DFT results

Formula	Symmetry	Method	Stiffness matrix element C11 [GPa]	Stiffness matrix element C12 [GPa]	Stiffness matrix element C13 [GPa]	Stiffness matrix element C22 [GPa]	Stiffness matrix element C23 [GPa]	Stiffness matrix element C33 [GPa]
La₂MnScSe₆	No. 14	r2SCAN+rVV10	76.8	50.4	49.0	111	49.0	117
C₂₂H₁₈Cl₂N₂Pd	No. 2	r2SCAN+rVV10	14.7	5.5	5.5	25.7	6.5	31.4